Computed values

formula  case  theory  remark  Bader effective charge of the Ca being attacked [e]  q<sub>Bader</sub>(leaving O) [e]  Bader charge on the O atom of the molecule [e]  AIM charge on the hydrogen atom being transferred [e]
a-CaMgSi<sub>2</sub>O<sub>6</sub>  reaction Ca-O + H2O → Ca-OH + H-O of one molecule with one Ca-O bond, at one 2.27 Å bond picked as typical, with the attacked Ca bonded to 6 O, and the leaving O to 1 Si and 2 Ca at angles of 117° and 135° to the bond, with the molecule beside it, before it reacts  r2SCAN+rVV10  a learned potential made the glass; other bonds change too  1.62  -1.57  -1.35  0.66